Simulation summary

NdGaO3 (Pnma), +3% biaxial strain in the (001) plane by DFT (PBEsol) => a-axis lattice constant 5.674 Å, b-axis lattice constant 7.896 Å, unit-cell parameter c 5.255 Å, density ρ 7.391 g/cm³, average nearest-neighbor distance 2.054 Å, d_min(Nd–first shell) 2.331 Å [observed: NdGaO3 (perovskite, Pnma): a = 3.851 Å (pseudocubic one-formula cell, on the paper's own axes); unstrained NdGaO3 (orthorhombic, Pnma): density 7.57 g/cm³ (single crystal)]
orthorhombic Ca1 Mn2 O5 (Pmmn, orthorhombic) by DFT (PBEsol) => magnetic moment 0.00 μ_B/atom
cubic Cu4 Ru1 Ta1 (F-43m, cubic) by LAK => density of electronic states g(E) within roughly 0.2 eV on either side of the Fermi level 0.571 states/eV per atom
triclinic F2 O2 Pd1 (P-1, triclinic), +2.4% biaxial strain in the (100) plane, other dimensions held by DFT (LDA) => CBM effective mass 2.03 m_0
ZrTiSi2 (Pmm2), at 3 GPa by SCAN => density of electronic states g(E) within roughly 0.4 eV on either side of the Fermi level 0.499 states/eV per atom
rhombohedral P2 Y3 (R-3m, rhombohedral) by hybrid DFT (HSE06) => lowest ω_opt(Γ) (< 0 if imaginary) 84.01 cm^-1
orthorhombic ordered Sc3Te0.5Se0.5 (Amm2, orthorhombic), +3% biaxial strain in the (001) plane, other dimensions held by DFT (LDA) (remark: doubtful: the average over energy may be far from the value at the Fermi level itself, and can even change the other way) => density of electronic states g(E) within roughly 0.2 eV on either side of the Fermi level 1.294 states/eV per atom
monoclinic Mo1 Ni2 Te6 (C2/m, monoclinic) by rVV10 (remark: not the ground state; doubtful: the cells may differ in a second way, such as a distortion that only some of them made, so their differences needn't come from the stated change) => magnetic moment 0.10 μ_B/atom
scheelite-type BaWO4 by hybrid DFT (HSE06) => a-axis lattice constant 5.659 Å, unit-cell parameter c 12.72 Å, density ρ 6.279 g/cm³, average nearest-neighbor distance 1.945 Å, d_min(W–first shell) 1.783 Å, longest W–X distance (X = first-shell neighbor) 1.783 Å [observed: a = 5.64, c = 12.689 Å (tetragonal), density 6.4 g/cm³ (tetragonal)]
Al3InN4 (Pm-3m) by SCAN => average volume per atom 9.6 Å³/atom
rhombohedral ordered GeSe0.5Te0.5 (R3m, rhombohedral), R3m order with 55% unlike pairs by vdW-DF2 (remark: doubtful: it includes the strain energy of another functional's geometry) => energy relative to the R3m ordering with 40% unlike pairs -10.74 meV atom⁻¹
Sc5In4Ga (P4/mmm) by DFT (PBEsol) => average volume per atom 20.9 Å³/atom